DFT results

| Crystal | Symmetry | Case | Functional | Remark | Result | observed |
|---|---|---|---|---|---|---|
| alpha-cristobalite-like carbon dioxide (100) surface | - | film 4.0 angstroms in thickness | DFT (PBEsol) | - | surface energy -0.7 J/m2 | - |
| WSeTe | R3m | sheet, 2 layers | r2SCAN+rVV10 | doubtful | electron affinity 4.7 eV | - |
| PtO | P42/mmc | (101) surface, 10.7 Å film | hybrid DFT (HSE06) | - | work function 5.9 eV | - |
| 2H-lead iodide | P-3m1 | - | HSE06@PBE | - | calculated band gap 2.8 eV | band gap = 2.55 eV |